Calculated properties

1. Ru in P6_3/mmc, substitutional-interstitial Ti-O pair (Ti on the Ru site), supercell of 96 sites, pair distance 2.74 Å, 3 shared host neighbours, O with 4 neighbouring Ru: PBEsol on rescaled r²SCAN geometries (remark: not checked against measurements; may not be converged with the k-mesh) pair binding energy (positive when binding is favorable) 0.071 eV
2. Cu in Fm-3m, substitutional Ta-P pair (both on Cu sites), supercell size: 108 sites: PBEsol on rescaled r²SCAN geometries (remark: the same calculation in r2SCAN missed its lab check on indium's pairs in Cu and Ag) E_b of the most stable configuration found (E_b > 0 for attraction) 0.296 eV